DFT results

When a sheet of TeI (+1.5% biaxial strain in its plane) is calculated with WC, the ionization energy is 5.43 eV. When a 2D sheet of bismuth indium selenide (BiInSe3) (+0.8% equibiaxial in-plane strain) is calculated with PBE+SOC (remark: doubtful), the ionization energy is 6.10 eV. When a 2D sheet of ordered In0.5Ga0.5S0.5Se0.5 (+1.5% equibiaxial in-plane strain) is calculated with DFT-PBEsol, the ionization energy is 5.91 eV. We ran DFT-PBE on a 2D sheet of Bi2 In1 Sb1 Te6 (remark: doubtful) and found that its ionization energy is 5.34 eV. When a 2D sheet of Bi1 Sb3 Te6 (+1% equibiaxial in-plane strain) is calculated with PBE+D3(BJ), the ionization energy is 5.16 eV. We ran DFT-PBE on a 2D sheet of ordered Bi2Se0.5Te2.5 (remark: doubtful: the k-points may have missed a band edge, or a crossing of bands) and found that its ionization energy is 5.37 eV. When a 2D sheet of ordered TiS0.25Se1.75 (fixed Sn4SSe7 cell) is calculated with DFT-r2SCAN, the ionization energy is 6.11 eV. We ran HSE03 on a 2D sheet of bismuth telluride (Bi2Te3) (+2% equibiaxial in-plane strain) and found that its ionization energy is 5.76 eV. We ran DFT (LDA) on a 2D sheet of Ca1 H2 O2 (+3% equibiaxial in-plane strain) and found that its ionization energy is 5.19 eV. When a sheet of WMoSe4 (-2% biaxial strain in its plane) is calculated with SCAN, the ionization energy is 5.33 eV. We ran DFT (LDA) on a 2D sheet of magnesium tin oxide (MgSn2O3) and found that its ionization energy is 5.14 eV. We ran DFT-PBE on a 2D sheet of ordered ScSbS1.5TeSe0.5 (remark: doubtful) and found that its ionization energy is 4.73 eV.